First-principles data

crystal, symmetry, system, expt., functional, result
tetragonal HfZr4C5 (001), #139, "top layer ZrC, then ZrC and HfC", -, r²SCAN, outer atoms move out from slab middle (Zr) -0.09 Å; outer atoms move out from slab middle (C) -0.03 Å
wurtzite InAs (11-20), -, "top layer InAs, then InAs, from the bulk band edges", "InAs (cubic, F-43m): electron affinity 4.9 eV", HSE06, electron affinity 4.64 eV